First-principles data

When an In atom (bonded to 5 O at 2.10 to 2.23 Å) in InGaZnO4 (amorphous, quench rate = 270 K/ps) (no defects, quench #4) is calculated with HSE06 on r²SCAN geometries (remark: such values missed their lab check, which had only other elements; a learned potential made the glass), the quadrupole coupling C_Q of ¹¹⁵In is -69 MHz.